Calculated properties

| formula | case | theory | In–As distance to the leaving group [Å] | imaginary-mode frequency νi (magnitude) [cm^-1] |
|---|---|---|---|---|
| In(OH)2(H2O)-AsH2 cluster model of InAs at the second transition state of indium–arsenic bond scission by OH⁻ in aqueous medium | 6 further explicit waters, etchant at 1 mol/L, hydrolysis; at this point: H transfer | B3LYP-D4/C-PCM | 4.301 | 1252 |